r2SCAN+rVV10 gives a free-standing 2D crystal of CoSbS3 in #12 (layer count 1) a cleavage energy of 0.34 J/m².
rVV10 gives a free-standing 2D crystal of Ni5AsTe2 in #139 (2 ML) a cleavage energy of 0.59 J/m².
rVV10 gives a free-standing 2D crystal of SnPdSe4 in #12 (4 ML) a cleavage energy of 0.53 J/m².
MACE-MPA-0+D3(BJ) (machine-learned potential) gives a free-standing 2D crystal of GaSBr in #31 (3 ML) a cleavage energy of 0.27 J/m².
LDA predicts that a sheet of Ag2BrCl3 in Pm (5 layers) has a cleavage energy of 0.25 J/m².
r2SCAN+D3(BJ) predicts that a sheet of Na2PdCl6 in R-3 (1 layer) has a cleavage energy of 0.23 J/m².
PET-OMat-S+D3(BJ) (machine-learned potential) predicts that a free-standing 2D crystal of TiHf2S5Se in #8 (2 ML) has a cleavage energy of 0.44 J/m².
r2SCAN+D3(BJ) gives a free-standing 2D crystal of VSe2H in #160 (layer count 1) a cleavage energy of 0.47 J/m².
rVV10 gives a sheet of HPbOI in C2/m (1 layer) a cleavage energy of 0.52 J/m².
r2SCAN+D3(BJ) gives a free-standing 2D crystal of SnGeSSe3 in #11 (layer count 1) a cleavage energy of 0.30 J/m².
rVV10 gives a sheet of ThOPo in P4/nmm (1 layer) a cleavage energy of 0.46 J/m².
rVV10 predicts that a free-standing 2D crystal of Bi2ScSbTe6 in #6 (2 ML) has a cleavage energy of 0.42 J/m².
LDA predicts that a free-standing 2D crystal of MnTe2 in #164 (3 ML) has a cleavage energy of 0.34 J/m².
r2SCAN+D3(BJ) gives a sheet of TlAu3O6 in C2/m (1 layer) a cleavage energy of 0.55 J/m².
LDA gives a sheet of MnSnS4 in P2/m (2 layers) a cleavage energy of 0.33 J/m².
r2SCAN+D3(BJ) predicts that a free-standing 2D crystal of MoWNbSe6 in #8 (layer count 1) has a cleavage energy of 0.50 J/m².